1. bimolecular gas-phase exchange MoBr₄ + Al(CH₃)₃ → Mo(CH₃)Br₃ + Al(CH₃)₂Br: ωB97X-D3(BJ) Mo-C bond length in the first product (bond formed by the reaction) 2.05 Å, BO_Mayer(Mo–C) of the new bond in product 1 1.16, q_Hirshfeld(Mo) in product 1 0.54 e, d(Al–Br) of the new bond in the second product 2.27 Å, MBO of the newly formed Al–Br bond in product 2 1.12, partial atomic charge of aluminum in the second product (Hirshfeld method) 0.55 e
2. intermediate of the gas-phase ligand exchange Mo(CH2CHCH2)Cp(CO)2 + SiH3N(CH3)2 → Mo(N(CH3)2)Cp(CO)2 + SiH3CH2CHCH2, singlet state, off-pathway, with both old and new bonds present: ωB97X-D3(BJ) distance between the Mo and C atoms whose bond is broken in the reaction 2.32 Å, Mayer bond order (MBO) of the Mo–C bond cleaved during the reaction 1.22, distance between the Si and N atoms whose bond is broken in the reaction 2.20 Å, Mayer bond order (MBO) of the Si–N bond cleaved during the reaction 0.36, d(Mo–N) for the bond formed by the reaction 2.26 Å, Mayer bond order (MBO) of the Mo–N bond created during the reaction 0.55